Computed values

A C atom (bonded to 3 H and C) of intact adsorbed BuNH2 on Mo(110)-(2×1)-O (θ = 1/2, 3-fold hollow sites) (coverage 0.89 per nm²) was studied in r2SCAN on r2SCAN+rVV10 geometries, where its Bader charge of C (ground state) equals 0.00 e.

A C atom (in CH3; bonded to 3 H, and to Si of the surface) of reacted AlMe2Cl (split into CH3AlCl (on Co and Si) and CH3 (on Si)) on clean CoSi2(111) surface with Si–Co–Si trilayer termination (coverage 0.91 per nm²) was studied in r2SCAN on r2SCAN+rVV10 geometries (remark: other products may be lower), where its Bader charge of C (ground state) equals -0.75 e, its Bader charge of C (with the core hole, counting its charge) equals -1.37 e and its adsorbate's gain of Bader electrons with the core hole (which overstates the charge transfer) equals 0.44.

Within r2SCAN on r2SCAN+rVV10 geometries, a C atom (bonded to 3 H and Al; one of 2 alike) of intact adsorbed AlMe2Cl on amorphous Al2O3 with 7.2 OH groups/nm² (coverage 0.90 per nm²) (remark: one small patch, and a learned potential made the glass; the surface is metastable, as it has a lower form; a bond of the surface opens) is found to have a Bader charge of C (ground state) of -0.65 e, a Bader charge of C (with the core hole, counting its charge) of -1.35 e, an adsorbate's gain of Bader electrons with the core hole (which overstates the charge transfer) of 0.07 and a range of the initial-state C 1s shifts over the like atoms (highest less lowest) of 0.21 eV.

A C atom (bonded to 3 H and Al; C-Al 1.96 Å; one of 2 alike) of intact adsorbed AlMe3 on amorphous SiO2 with 4.1 OH groups/nm² (coverage 0.69 per nm²) was studied in r2SCAN on r2SCAN+rVV10 geometries (remark: one small patch, and a learned potential made the glass; the surface is metastable, as it has a lower form; at best metastable, as a reacted form is lower), where its Bader charge of C (ground state) equals -0.74 e, its Bader charge of C (with the core hole, counting its charge) equals -1.36 e, its adsorbate's gain of Bader electrons with the core hole (which overstates the charge transfer) equals 0.05 and its range of the initial-state C 1s shifts over the like atoms (highest less lowest) equals 0.13 eV.

Within r2SCAN on r2SCAN+rVV10 geometries, a C atom (in CH3; bonded to 3 H, and to Si of the surface) of reacted AlMe2Cl (split into CH3AlCl2 (with Cl from the slab, with no bond to the surface) and CH3 (on Si)) on Cl/Si(100)-(2×1) (1 ML, one Cl per dimer atom) (coverage 0.85 per nm²) (remark: other products may be lower) is found to have a Bader charge of C (ground state) of -0.82 e, a Bader charge of C (with the core hole, counting its charge) of -1.50 e and an adsorbate's gain of Bader electrons with the core hole (which overstates the charge transfer) of 0.30.

Within r2SCAN meta-GGA, an excess carbon atom in a-TiSi (in one cell, at the most stable site, with nearby atoms Si 1.88, Ti 2.10, Ti 2.12, Ti 2.12, Ti 2.15, Ti 2.17 Å away) (remark: a learned potential made the glass) is found to have a Bader charge of C of -2.23 e, a rough partial volume of C of 3.5 Å³ and a largest displacement of a host atom (one of Ti) of 0.28 Å.

A C atom (bonded to 3 H and N; one of 6 alike) of intact adsorbed SiH(NMe2)3 on hydroxylated monoclinic HfO2(-111), with 2.3 terminal OH and 2.3 bridging OH per nm² (coverage 0.76 per nm²) was studied in r2SCAN on r2SCAN+rVV10 geometries, where its Bader charge of C (ground state) equals 0.27 e, its Bader charge of C (with the core hole, counting its charge) equals -0.82 e, its adsorbate's gain of Bader electrons with the core hole (which overstates the charge transfer) equals 0.12 and its range of the initial-state C 1s shifts over the like atoms (highest less lowest) equals 0.34 eV.

Within r2SCAN on r2SCAN+rVV10 geometries, a C atom (bonded to 3 H and C; C-C 1.52 Å) of intact adsorbed Ru(EtCp)2 on Ir(111) (clean surface) (coverage 0.98 per nm²) (remark: partly dissociated, with a bond stretched by over 18%; at best metastable, as a reacted form is lower; the hole is probably overscreened in this small cell) is found to have a Bader charge of C (with the core hole, counting its charge) of -1.12 e and an adsorbate's gain of Bader electrons with the core hole (which overstates the charge transfer) of 0.36.

Within r2SCAN meta-GGA, the N-Cl pair (N(C)–Cl(C)) in 4H-silicon carbide (P6_3mc) (4H polytype, charge +2, on the C site with 4 Si at 1.88 to 1.90 Å) is found to have a Bader charge of C (mean over 2 atoms 4.1 Å from the defect's centre) of -2.73 e.

A C atom (bonded to 2 H and 2 C) of intact adsorbed EtCOOH on pristine NiAl (110) facet (coverage 1.08 per nm²) was studied in r2SCAN on r2SCAN+rVV10 geometries (remark: the hole is probably overscreened in this small cell; a charge-transfer final state, so the main line may lie higher), where its Bader charge of C (with the core hole, counting its charge) equals -1.05 e and its adsorbate's gain of Bader electrons with the core hole (which overstates the charge transfer) equals 0.59.

Within r2SCAN on r2SCAN+rVV10 geometries, a C atom (in CH2; bonded to 2 H, and to 3 Ru of the surface) of the adsorbed product of the step Me* → CH2* + H* (earlier: Me is adsorbed alone) on bare Ru(0001) (coverage 0.99 per nm²) (remark: the product may have lower forms) is found to have a Bader charge of C (ground state) of -0.53 e, a Bader charge of C (with the core hole, counting its charge) of -1.09 e and an adsorbate's gain of Bader electrons with the core hole (which overstates the charge transfer) of 1.00.

A C atom (bonded to 3 H and C; one of 4 alike) of intact adsorbed SiH3(NiPr2) on pristine RuAl (110) facet (coverage 1.00 per nm²) was studied in r2SCAN on r2SCAN+rVV10 geometries (remark: at best metastable, as a reacted form is lower), where its Bader charge of C (ground state) equals -0.02 e and its range of the initial-state C 1s shifts over the like atoms (highest less lowest) equals 0.37 eV.